Task: estimate the r2SCAN result for O at the (10-12)[1-210] symmetric tilt grain boundary in hcp Ru (at interstitial sites, 1.46 atoms nm⁻² of solute).
Answer: shortest O-Ru distance 1.95 Å, Bader charge of the O solute -0.98 e and expansion normal to the boundary, relative to the clean one 0.12 Å